PBEsol+D3 run on Cs3SO4Br (P-43m) (remark: doubtful) finished: orientationally averaged effective hole mass (harmonic average) = 5.624 m₀
r2SCAN+rVV10 run on tetragonal perovskite O₃RuSr (I4/mcm) finished: electronic DOS in a window of about ±0.2 eV centered on the Fermi energy = 0.249 states/eV per atom, spin polarization P close to the Fermi level = -85.82 %, maximum local spin moment = 1.431 Bohr magnetons [observed: O3RuSr (perovskite, Pnma): ordered moment 1.4 μB (for Ru, neutron diffraction)]
MACE-MPA-0 (machine-learned potential) run on Sr2HfZrP4 (P-1) finished: bulk modulus = 79 GPa
evGW0@r2SCAN run on hexagonal ordered W₀.₂₅Mo₀.₇₅Se₂ (P-6m2), -2% biaxial strain in the (0001) plane finished: calculated VBM–CBM gap = 1.40 eV
GGA-PBEsol run on rhombohedral B₂CrGaO₆ (R-3), +2.25% uniaxial strain along [0001], other dimensions held (remark: doubtful) finished: electron band mass = 4.32 m₀
GGA-PBEsol run on Ti6In2O (Fm-3m) finished: V/N = 15.6 Å3/atom
r²SCAN run on orthorhombic Al₃In₅PSb₇ (Pmm2) finished: ρ = 5.047 g/cm³, mean nearest-neighbour distance = 2.679 Å, a-axis lattice constant = 4.464 Å, b = 8.968 Å, c-axis length = 12.64 Å, In-site bond length averaged over the 4 nearest neighbours = 2.789 Å
EAM (force field) run on tetragonal PdTi₅ (P4/mmm), +1.6% uniaxial strain along [001] finished: ΔE vs. the undeformed cell = 0.634 meV per atom, uniaxial stress σ (positive in tension) = 0.725 GPa
r2SCAN+rVV10+SOC run on triclinic C₁₄H₁₆P₂S₆ (P-1), at 4 GPa finished: V/N = 9.7 Å3/atom
HSEsol run on trigonal CoIn₃Ir₂ (P-3m1) finished: net magnetic moment μ = 0.27 μB per atom
r²SCAN run on rhombohedral GaO₃Sc (R3m) finished: a-axis lattice constant = 3.306 Å, c-axis length = 18.46 Å, ρ = 4.638 g/cm³, mean nearest-neighbour distance = 2.030 Å
r²SCAN run on monoclinic Mo₂Ni₈Rh (C2/m) finished: E_f = -0.02 eV/atom
MACE-MPA-0 (machine-learned potential) run on cubic Ru₇V (Fm-3m) finished: polycrystalline longitudinal elastic wave velocity vl = 6.820 km s⁻¹, vt (polycrystal) = 3.870 km s⁻¹, Debye characteristic temperature from elastic data = 531.7 K
OFR2 run on MgIr2Sn2 (P4/nmm) finished: E_f = -0.13 eV/atom
r²SCAN run on tetragonal CaO₆Pb₂Ti (P4mm), +0.75% biaxial strain in the (001) plane finished: calculated lowest direct bandgap = 2.131 eV
GGA-PBEsol run on orthorhombic CoFe₃MnPt (Pmm2), on the lattice of MnFe3PtPd (remark: doubtful) finished: electronic DOS in a window of about ±0.2 eV centered on the Fermi energy = 1.243 states/eV per atom, magnetocrystalline anisotropy K per atom (K > 0 for an easy axis) = -0.328 meV per atom, Ku = -4.203 MJ/m³
rev-vdW-DF2 run on SnSb4Se7 (P-3m1) finished: lowest zone-center optical phonon frequency (negative if imaginary) = 20.46 cm-1
GGA-PBEsol run on rhombohedral AlC₃CrNb₂ (R3m), on the lattice of TiNb2AlC3 finished: net magnetic moment μ = 0.15 μB per atom
optPBE-vdW run on orthorhombic LuO₄Ta (Cmc2₁), on the lattice of LaTaO4 finished: calculated lowest direct bandgap = 3.735 eV
DFT-LDA run on monoclinic PtS₃SeSn (Pm) finished: calculated lowest direct bandgap = 1.161 eV
vdW-DF2 run on TiTcPtAl (F-43m) finished: V/N = 15.7 Å3/atom
TM run on tetragonal Au₄LaPb₃ (P4/mmm) finished: E_f = -0.12 eV/atom
DFT-LDA run on cubic Si₂V (Fm-3m) (remark: doubtful) finished: relative total energy (P6422 phase taken as zero) = 758.2 meV per atom
rev-vdW-DF2 run on WSn3S4Te4 (P-6m2), on the lattice of WMo3S4Te4 finished: electronic DOS in a window of about ±0.4 eV centered on the Fermi energy = 0.449 states/eV per atom